BaMoS4 (space group I41/a, tetragonal), -3% uniaxial strain along [001]
functional: r²SCAN
remark: doubtful: the result may have an error that comes from the set-up or the analysis
electron effective mass m*: 1.06 m₀

GeSi5N8 (space group Pm), +2.25% shear strain between [010] and [001]
functional: LDA
electron effective mass m*: 0.51 m₀

SnGe5Se2Te4 (space group Cm, monoclinic)
functional: AM05
remark: doubtful
electron effective mass m*: 0.29 m₀

Cd3ZnS2Se2 (space group Cm, monoclinic)
functional: GGA-PBEsol
electron effective mass m*: 0.09 m₀

ScIn2GaN4 (space group P3m1, trigonal)
functional: GGA-PBE
electron effective mass m*: 0.14 m₀

Bi2InSbSe6, 2D sheet
functional: r2SCAN+D3(BJ)
electron effective mass m*: 0.19 m₀

GeBi3SbTe7 (space group P3m1, trigonal), +2.4% uniaxial strain along [11-20], other dimensions held
functional: LDA
remark: doubtful: the gap is so narrow that the bands may be inverted
electron effective mass m*: 0.10 m₀

Ba3Zr2TiO9 (space group P4/mmm, tetragonal)
functional: GGA-PBEsol
electron effective mass m*: 0.69 m₀

Mg2ZnO3 (space group Immm, orthorhombic), +4.5% biaxial strain in the (001) plane
functional: GLLB-SC
electron effective mass m*: 0.34 m₀

SiGeO4 (space group P21/c)
functional: GGA-PBEsol
electron effective mass m*: 0.36 m₀

LiTlCl3 (space group Fm-3m, cubic)
functional: r²SCAN
electron effective mass m*: 0.28 m₀

AlPb2TaO6 (space group Pmm2, orthorhombic)
functional: GGA-PBE
remark: doubtful
electron effective mass m*: 0.45 m₀

K4NaAgCl6 (space group Cmmm, orthorhombic), +2.25% shear strain between [010] and [001]
functional: GGA-PBE
electron effective mass m*: 0.52 m₀

ordered CdS0.8Se0.2 (space group Imm2, orthorhombic)
functional: GGA-PBEsol
electron effective mass m*: 0.10 m₀

InAl5P2As4 (space group Pmm2, orthorhombic), +2.4% biaxial strain in the (010) plane
functional: r²SCAN
electron effective mass m*: 0.32 m₀

Li2TaNbO6 (space group C2, monoclinic), +2% uniaxial strain along [010]
functional: GGA-PBEsol
electron effective mass m*: 2.07 m₀